Ir<sub>2</sub>RuGe<sub>7</sub> in No. 139, (112) slab | r²SCAN | surface energy: 1.13 J/m²
double perovskite MgPb<sub>2</sub>TeO<sub>6</sub> in No. 148, (11-20) slab | r²SCAN+rVV10 | surface energy: 1.04 J/m²